DFT results

ZrAgInAl (Pmmm); r2SCAN; formation energy -0.3 eV per atom
ordered Ba$_2$Zn$_{0.25}$Cd$_{0.75}$ (C2/m); PET-MAD-S 1.6 (machine-learned potential); formation energy -0.2 eV per atom
CaMg7O8 (P3m1); r2SCAN; formation energy -2.9 eV per atom
MgLaZn$_2$In (I-4m2); rSCAN (remark: doubtful: it includes the strain energy of another functional's geometry); formation energy -0.4 eV per atom
Lu2RhNi3 (R-3m); HSE06; formation energy -0.5 eV per atom
V6CN5 (P-3m1); mBEEF; formation energy -0.9 eV per atom
Ga$_2$Al$_2$PBi$_3$ (Amm2); PBEsol; formation energy 0.0 eV per atom
CsNa$_2$LaI$_6$ (R3); WC; formation energy -1.7 eV per atom
In$_3$As$_2$Sb (Imm2); vdW-DF3-opt1 (remark: doubtful: it includes the strain energy of another functional's geometry); formation energy -0.2 eV per atom
VNb$_2$C$_2$ (Immm); MS1; formation energy -0.5 eV per atom
AgBa$_2$ReO$_6$ (Fm-3m); SCAN; formation energy -2.2 eV per atom
ordered VS$_{1.25}$Te$_{0.75}$ (P3m1); LDA (remark: doubtful: it includes the strain energy of another functional's geometry); formation energy -0.7 eV per atom
PbB$_2$SnO$_6$ (R-3); HSE06; formation energy -2.0 eV per atom
Ba2AuO2Cl (R-3m); r2SCAN (remark: doubtful: it includes the strain energy of another functional's geometry); formation energy -2.3 eV per atom
ordered In$_{0.75}$Ga$_{0.25}$As$_{0.75}$Sb$_{0.25}$ (Pm); PBEsol; formation energy -0.2 eV per atom
ordered Al$_2$Hf$_{0.5}$Ti$_{0.5}$O$_5$ (Amm2); LDA (remark: doubtful: it includes the strain energy of another functional's geometry); formation energy -3.4 eV per atom
Rb$_2$HOCl (P2$_1$/m); LDA (remark: doubtful: it includes the strain energy of another functional's geometry); formation energy -1.8 eV per atom
GaAt3 (C2/m); vdW-DF-cx (remark: doubtful: it includes the strain energy of another functional's geometry); formation energy -0.4 eV per atom
ordered Ga$_{0.75}$Al$_{0.25}$P$_{0.5}$Sb$_{0.5}$ (R3m); r2SCAN; formation energy -0.3 eV per atom
KrH2 (P42/mnm); r²SCAN+rVV10; formation energy 0.0 eV per atom
Sc2ZrN (Immm); PET-OMAD-S (machine-learned potential); formation energy -1.0 eV per atom
BaScSi (P4/nmm); r2SCAN; formation energy -0.6 eV per atom
Cs$_2$AcLaSe$_4$ (P2/m); PBEsol; formation energy -1.8 eV per atom
Zn2Ga2Sn (P-3m1); PET-OMat-S (machine-learned potential); formation energy 0.1 eV per atom
Bi$_3$S$_3$Se$_2$ (I4/mmm); rVV10; formation energy -0.2 eV per atom
Te4O4SeS3 (Cm); MACE-MPA-0+D3(BJ) (machine-learned potential); formation energy -0.6 eV per atom
HfTi$_5$C$_6$ (P-3m1); MS-B86bl (remark: doubtful: it includes the strain energy of another functional's geometry); formation energy -0.9 eV per atom
BaCu$_2$Se$_2$ (P-3m1); HSE06; formation energy -1.0 eV per atom
TiNb5N6 (R32); HSE06 (remark: doubtful: it includes the strain energy of another functional's geometry); formation energy -1.3 eV per atom
ordered AlTe$_{0.25}$Se$_{0.5}$S$_{0.25}$ (Pm); MS2 (remark: doubtful: it includes the strain energy of another functional's geometry); formation energy -0.8 eV per atom
HfZr2Ti3Nb3Pd3 (Cmm2); HSE06; formation energy -0.3 eV per atom
RbMgAuTe$_2$ (Cmme); SOGGA; formation energy -0.6 eV per atom